Simulation summary

VASP and PySCF (embedded CASSCF) predicts that Mo³⁺:Cs2LiInCl6 (p = 7 GPa) has a ²E level of 1.701 eV, a Stokes shift of the ⁴T_2 state of 0.492 eV and an optical emission energy of 1.701 eV.
embedded-cluster CASCI(3,5) on r2SCAN orbitals gives Mo³⁺:Cs2KInCl6 (p = 4 GPa) a ²E level of 1.250 eV, a ⁴T_2 absorption of 2.856 eV, a Stokes shift of the ⁴T_2 state of 0.503 eV and an optical emission energy of 1.250 eV.
VASP and PySCF (embedded CASSCF) gives Cr³⁺:Cs2NaYF6 (p = 6 GPa) a ²E level of 2.442 eV, a ⁴T_2 absorption of 1.797 eV and an optical emission energy of 1.462 eV.
Our DFT code and PySCF (periodic CASCI) gives Mn⁴⁺ in Rb2SiF6 compressed to 8 GPa a ²E level of 1.791 eV, a Stokes shift of the ⁴T_2 state of 0.400 eV and an optical emission energy of 1.791 eV.